{"formula": "LaCoSi2", "sg": "R-3m, rhombohedral", "xc": "r²SCAN", "minimum Co–Si interatomic distance [angstrom]": 2.33, "minimum La–Si interatomic distance [angstrom]": 3.10}
{"formula": "BaCu(PO4)Cl", "sg": "P2_12_12_1, orthorhombic", "xc": "r2SCAN+U", "minimum P–O interatomic distance [angstrom]": 1.54, "minimum Cu–O interatomic distance [angstrom]": 1.96, "minimum Ba–O interatomic distance [angstrom]": 2.67, "minimum Cu–Cl interatomic distance [angstrom]": 2.68}
{"formula": "RbPbAuS2", "sg": "Cmme, orthorhombic", "xc": "r2SCAN+rVV10", "minimum Au–S interatomic distance [angstrom]": 2.32, "minimum Pb–S interatomic distance [angstrom]": 2.92, "minimum Rb–S interatomic distance [angstrom]": 3.33}
{"formula": "C9H18ClNO2", "sg": "P2_1, monoclinic", "xc": "r2SCAN+rVV10", "minimum H–N interatomic distance [angstrom]": 1.04, "minimum C–H interatomic distance [angstrom]": 1.08, "minimum C–O interatomic distance [angstrom]": 1.21, "minimum H–Cl interatomic distance [angstrom]": 2.16}
{"formula": "KBaNpO4", "sg": "I4mm, tetragonal", "xc": "r2SCAN+U", "minimum Np–O interatomic distance [angstrom]": 2.00, "minimum Ba–O interatomic distance [angstrom]": 2.60, "minimum K–O interatomic distance [angstrom]": 2.65}
{"formula": "La3Np2O10", "sg": "P-1, triclinic", "xc": "r2SCAN+U", "minimum Np–O interatomic distance [angstrom]": 2.02, "minimum La–O interatomic distance [angstrom]": 2.34}
{"formula": "Ta4Cr2C3As3", "sg": "C2/c", "xc": "r²SCAN", "minimum Ta–C interatomic distance [angstrom]": 2.17, "minimum Cr–C interatomic distance [angstrom]": 2.18, "minimum Cr–As interatomic distance [angstrom]": 2.51}
{"formula": "Ag4Au3Zn", "sg": "Immm, orthorhombic", "xc": "r²SCAN", "minimum Au–Zn interatomic distance [angstrom]": 2.78, "minimum Ag–Au interatomic distance [angstrom]": 2.79}
{"formula": "Na4Bi3InTe8", "sg": "R-3m, rhombohedral", "xc": "r2SCAN+rVV10", "minimum In–Te interatomic distance [angstrom]": 3.03, "minimum Bi–Te interatomic distance [angstrom]": 3.13, "minimum Na–Te interatomic distance [angstrom]": 3.20}
{"formula": "Sc2NbGa3", "sg": "Cmmm, orthorhombic", "xc": "r²SCAN", "minimum Nb–Ga interatomic distance [angstrom]": 2.85, "minimum Sc–Ga interatomic distance [angstrom]": 2.88}
{"formula": "Mn4Ni15Sb", "sg": "P4/mmm, tetragonal", "xc": "r²SCAN", "minimum Mn–Ni interatomic distance [angstrom]": 2.49, "shortest Ni–Ni distance [angstrom]": 2.49, "minimum Ni–Sb interatomic distance [angstrom]": 2.54}
{"formula": "IrAgZn2", "sg": "P4/mmm, tetragonal", "xc": "r²SCAN", "minimum Ir–Zn interatomic distance [angstrom]": 2.59, "minimum Ag–Zn interatomic distance [angstrom]": 2.75}
{"formula": "Rb4Au7Sn2", "sg": "R-3m, rhombohedral", "xc": "r²SCAN", "minimum Au–Sn interatomic distance [angstrom]": 2.62, "shortest Au–Au distance [angstrom]": 2.76, "minimum Rb–Au interatomic distance [angstrom]": 3.61}
{"formula": "Ta2PtAl", "sg": "Immm", "xc": "r²SCAN", "minimum Pt–Al interatomic distance [angstrom]": 2.72, "shortest Ta–Ta distance [angstrom]": 2.72}
{"formula": "UTe2Br6", "sg": "P-1, triclinic", "xc": "r2SCAN+rVV10", "minimum U–Br interatomic distance [angstrom]": 2.64, "shortest Te–Te distance [angstrom]": 2.71}
{"formula": "C5H18B9N", "sg": "P-1", "xc": "r2SCAN+rVV10", "minimum C–H interatomic distance [angstrom]": 1.08, "minimum H–B interatomic distance [angstrom]": 1.19, "minimum C–N interatomic distance [angstrom]": 1.35}